Simulation summary

| Crystal | System | Method | Remark | Ne Bader charge [e] | Largest shift in position of a host atom [Å] | Glass deformation energy E$_{def}$ [eV] |
|---|---|---|---|---|---|---|
| amorphous GeS2 | one Ne atom, at one cell's bottleneck, centred 2.39 Å from the nearest atom of the undisturbed glass, closest contact Ne to S 2.75 Å, at the transition state | r2SCAN+rVV10 | a learned potential made the glass; the barrier is only a lower bound for its path; the top is approximate, as no saddle converged | -0.04 | 0.45 | 0.14 |